Q: What does LAK ΔSCF on r2SCAN geometries give for an O atom (neighbours Ga at 1.86 Å (which has 4 O), Zn at 2.01 Å (3 O), Zn at 2.04 Å (4 O), In at 2.56 Å (6 O); 2.45 Å from the defect) at an O vacancy (charge +2; the missing O was bonded to 2 Ga and 2 Zn; nearest metals Zn at 2.1 Å, Ga at 2.3 Å, Ga at 2.4 Å, Zn at 2.4 Å and Ga at 2.9 Å) in low-density a-InGaZnO4 (ρ = 5.53 g/cm³) (remark: not checked against measurements; a learned potential made the glass; without the cell's charged background, about 0.2 eV higher per unit of positive charge)?
A: The core-level O 1s binding-energy shift (relative to its element's mean in the defect-free film) is 0.03 eV.

Task: estimate the r2SCAN ΔSCF on HSE06 geometries result for an O atom (bonded to 3 Al at 1.78 to 1.93 Å; 3.0 Å from the defect's centre; 5.3 Å into the amorphous Al2O3 from the interface at the Ga face (0001) of Al0.25Ga0.75N) at an O vacancy (charge +1; spin moment 1 μB; 4.8 Å into the amorphous Al2O3 from the interface at the Ga face (0001) of Al0.25Ga0.75N) in a stack of Al2O3 on (0001)-oriented Al0.25Ga0.75N (remark: atoms' shifts narrowly missed their lab check; one small model of the interface; the glass has partly ordered; the mean of any spin-split line; atoms move off their sites).
Answer: core-level O 1s binding-energy shift (relative to the same atom without the defect) 0.23 eV